| formula | space group | system | functional | remark | result |
|---|---|---|---|---|---|
| AlGaSe2 | Cm | - | rVV10 | without LO-TO splitting | maximum zone-center phonon frequency (no LO-TO splitting) 375 cm⁻¹ |
| CoPd4In3 | P2/m | (001) biaxial strain, ε = -0.8% | HSE12 | - | magnetic moment per atom 0.00 μB/atom |
| Sc5Ag4Si | P4/mmm | - | HSE06 | - | lowest zone-center optical phonon frequency (negative if imaginary) 39.73 cm⁻¹ |
| Ni2NbGe2 | I4/mmm | - | PBEsol | - | B_0 185 GPa |
| Ta2WMoN4 | P3m1 | at 8 GPa | LDA | - | near-Fermi-level density of states (DOS, window half-width ≈ 0.2 eV) 0.285 states/eV per atom |
| Pd9AgBi2 | P4/mmm | at p = 8 GPa | PBEsol | - | average volume per atom 15.5 Å^3/atom |
| Y4GeBiSe2 | P2/m | - | r²SCAN | - | lattice parameter a 7.248 Å; cell length b 4.209 Å; c lattice constant 7.356 Å; ρ_calc 6.242 g cm⁻³; average nearest-neighbor distance 2.935 Å |
| PbSi5Ge6 | C222 | - | OFR2 | - | calculated direct gap E_g,dir 0.347 eV |
| Mg4La4BiAs3O2 | Amm2 | on the lattice of Mg4La4BiSb3O2 | r²SCAN+D3(BJ)-ATM | - | near-Fermi-level density of states (DOS, window half-width ≈ 0.4 eV) 0.460 states/eV per atom |
| Pt5ZnAl2 | Cmmm | - | r²SCAN+rVV10 | - | near-Fermi-level density of states (DOS, window half-width ≈ 0.2 eV) 0.157 states/eV per atom |
| La4Al2O | I4/mmm | - | HSE06 | - | formation energy per atom -1.03 eV atom⁻¹ |
| Cd4HgSe2Te3 | R3m | at p = 2 GPa | r²SCAN | - | average volume per atom 31.4 Å^3/atom |
| MoTaS4 | Pmmn | - | rVV10 | - | near-Fermi-level density of states (DOS, window half-width ≈ 0.4 eV) 0.507 states/eV per atom; Hill-averaged shear modulus G_H 30.03 GPa; modulus of elasticity (Hill average) 76.35 GPa; ν_VRH 0.271 |
| La4PTe2O | P2/m | - | MACE-MPA-0 (machine-learned potential) | - | Hill-averaged shear modulus G_H 32.88 GPa; modulus of elasticity (Hill average) 84.27 GPa; ν_VRH 0.282; v_L (polycrystal) 4.097 km/s; speed of sound (shear waves, polycrystal) 2.259 km/s; Debye temperature derived from elastic moduli 247.9 K |
| Zr3S3Se2Te | P3m1 | (0001) biaxial strain, ε = -0.8% | GFN1-xTB (tight binding) | - | near-Fermi-level density of states (DOS, window half-width ≈ 0.2 eV) 0.541 states/eV per atom |
| Co3Ge | Fm-3m | - | r²SCAN | - | average volume per atom 11.3 Å^3/atom |